Calculated properties

We ran r²SCAN+rVV10 on one HCl molecule in vitreous GeS₂ (remark: not checked against measurements; a learned potential made the glass; for the intact gas, which may also react with the glass) and found that its solution energy at the lowest site (from the free gas, negative if bound, median over 5 cells) is -0.44 eV and its solution energy at the lowest site with zero-point energy (from the free gas, negative if bound, median over 5 cells) is -0.40 eV.